Crystal, Symmetry, Case, Method, Remark, Result
enargite-type Cu3PSe4, -, "uniaxial [100] strain of +3%, laterally clamped", r2SCAN, -, "energy relative to the unstrained cell 5.480 meV/atom; uniaxial stress, positive in tension 2.988 GPa"
Mn3FeCo2Ni6, Pmm2, -2% biaxial strain in the (001) plane, PET-OMat-S (machine-learned potential), -, "energy relative to the unstrained cell 9.677 meV/atom; mean in-plane stress, positive in tension -6.956 GPa"
W4Cr9, R-3m, (0001) plane strained biaxially by -0.8%, MACE-MPA-0 (machine-learned potential), -, "energy relative to the unstrained cell 1.926 meV/atom; mean in-plane stress, positive in tension -3.013 GPa"
Mg4Zn4S7Se, P3m1, (10-10) plane strained biaxially by -1.5%, PBEsol, -, "energy relative to the unstrained cell 3.324 meV/atom; mean in-plane stress, positive in tension -1.595 GPa"
SnPt2S2Se4, P3m1, under uniaxial strain of +1.2% in the [1-100] direction, r2SCAN+D3(BJ), -, "energy relative to the unstrained cell 1.204 meV/atom; uniaxial stress, positive in tension 1.502 GPa"
Gd2CN2O2, P-3m1, +1.6% biaxial strain in the (0001) plane, SevenNet-l3i5 (machine-learned potential), -, "energy relative to the unstrained cell 4.081 meV/atom; mean in-plane stress, positive in tension 2.683 GPa"
Ti2PtNiSi2, R3m, under uniaxial strain of +1.2% in the [11-20] direction, LAK, -, "energy relative to the unstrained cell 1.663 meV/atom; uniaxial stress, positive in tension 2.636 GPa"
Cu2ZnSnSe4, I-42m, +4.5% shear strain between [110] and [001], PBEsol, -, energy relative to the unstrained cell 5.020 meV/atom; shear stress 1.580 GPa
gray As, R-3m, (0001) plane strained biaxially by +2.4%, r2SCAN+D3(BJ), -, "energy relative to the unstrained cell 11.21 meV/atom; mean in-plane stress, positive in tension 3.446 GPa"
CdHgZn2Te4, Pm, "+2.4% biaxial strain in the (001) plane, other dimensions held", PBEsol, doubtful: two programs disagree under PBEsol, energy relative to the unstrained cell 10.62 meV/atom
Li4Ba2SrCaP4, C2/m, under uniaxial strain of -1.5% in the [100] direction, PET-OMat-S (machine-learned potential), -, "energy relative to the unstrained cell 0.847 meV/atom; uniaxial stress, positive in tension -0.774 GPa"
GeSi4C2, R3m, (0001) plane strained biaxially by +1.5%, HSE06, doubtful, energy relative to the unstrained cell 3.971 meV/atom
CdSn5O6, -, "2D sheet, biaxial in-plane strain ε = +0.8%", PBEsol, -, "energy relative to the unstrained cell 0.564 meV/atom; mean in-plane stress, positive in tension 0.441 N/m"
Mo10B4AsP, I422, under uniaxial strain of +2% in the [100] direction, PET-OMAD-S (machine-learned potential), -, "energy relative to the unstrained cell 3.771 meV/atom; uniaxial stress, positive in tension 5.016 GPa"
Mn2Ga3, P-3m1, (0001) plane strained biaxially by -1.2%, LDA, -, "energy relative to the unstrained cell 4.534 meV/atom; mean in-plane stress, positive in tension -4.666 GPa"
GdCuSi, P6_3/mmc, "-4.5% biaxial strain parallel to (10-10), zero out-of-plane strain", MACE-MPA-0 (machine-learned potential), -, "energy relative to the unstrained cell 50.26 meV/atom; mean in-plane stress, positive in tension -10.41 GPa"
HfTiSi4, F222, "+2.4% biaxial strain parallel to (001), zero out-of-plane strain", MACE-MPA-0 (machine-learned potential), -, "energy relative to the unstrained cell 17.64 meV/atom; mean in-plane stress, positive in tension 7.122 GPa"
PdNi2, P-3m1, +0.75% biaxial strain in the (0001) plane, MEAM (force field), -, "energy relative to the unstrained cell 1.507 meV/atom; mean in-plane stress, positive in tension 2.522 GPa"
Ir5Ni3, I-4m2, "-2.4% biaxial strain parallel to (001), zero out-of-plane strain", CHGNet 0.3.0 (machine-learned potential), -, "energy relative to the unstrained cell 32.00 meV/atom; mean in-plane stress, positive in tension -17.95 GPa"
VNi7, Fm-3m, (001) plane strained biaxially by +2%, PET-OMat-S (machine-learned potential), -, "energy relative to the unstrained cell 5.951 meV/atom; mean in-plane stress, positive in tension 4.172 GPa"
AgCuCdSiTe4, I-4, (001) plane strained biaxially by +0.8%, LDA, -, "energy relative to the unstrained cell 0.621 meV/atom; mean in-plane stress, positive in tension 0.450 GPa"
MnCo2Pb, Fm-3m, under uniaxial strain of -1.5% in the [001] direction, SevenNet-0 (machine-learned potential), -, "energy relative to the unstrained cell 0.567 meV/atom; uniaxial stress, positive in tension -0.871 GPa"
Mg7S2Se2Te3, R3m, "-2.25% biaxial strain in the (11-20) plane, other dimensions held", PET-OMAD-S (machine-learned potential), -, "energy relative to the unstrained cell 8.750 meV/atom; mean in-plane stress, positive in tension -2.313 GPa"
Ni6Cu5Al, Immm, "uniaxial [010] strain of +2%, laterally clamped", PET-OMat-S (machine-learned potential), -, "energy relative to the unstrained cell 2.815 meV/atom; uniaxial stress, positive in tension 3.932 GPa"
Bi4Te4SeS, P2/m, -1.5% uniaxial strain along [010], r2SCAN+D3(BJ), -, "energy relative to the unstrained cell 1.432 meV/atom; uniaxial stress, positive in tension -0.926 GPa"
BaTiS4, C2/c, "+2% biaxial strain parallel to (100), zero out-of-plane strain", MACE-MPA-0 (machine-learned potential), -, "energy relative to the unstrained cell 5.341 meV/atom; mean in-plane stress, positive in tension 1.473 GPa"
TaTi3C2Ge2, Pmm2, "+1.6% uniaxial strain along [001], other dimensions held", PBEsol, -, "energy relative to the unstrained cell 2.951 meV/atom; uniaxial stress, positive in tension 4.318 GPa"
PdGeS, Pca21, -0.75% biaxial strain in the (010) plane, PET-MAD-S 1.6 (machine-learned potential), -, "energy relative to the unstrained cell 1.442 meV/atom; mean in-plane stress, positive in tension -1.820 GPa"
In5GaP4Sb2, Cm, "+1.6% biaxial strain parallel to (001), zero out-of-plane strain", PBEsol, -, "energy relative to the unstrained cell 5.440 meV/atom; mean in-plane stress, positive in tension 1.970 GPa"
Co2Al3, P-3m1, (11-20) plane strained biaxially by +2%, MEAM (force field), -, "energy relative to the unstrained cell 9.119 meV/atom; mean in-plane stress, positive in tension 5.063 GPa"
CsHgN3O6, R3, "-4.5% biaxial strain in the (0001) plane, other dimensions held", PET-OMat-S (machine-learned potential), -, "energy relative to the unstrained cell 11.69 meV/atom; mean in-plane stress, positive in tension -2.848 GPa"
ZnTa2O6, C2, -1.2% biaxial strain in the (001) plane, PBEsol, -, "energy relative to the unstrained cell 3.059 meV/atom; mean in-plane stress, positive in tension -3.026 GPa"